Calculated properties

According to DFT (r2SCAN), trigonal strontium chromium neptunium oxide SrCrNpO₆ [P-31c] has a site moments (Cr) of 1.57 μB, a site moments (Np) of 1.09 μB and a site moments (O) of -0.05 μB.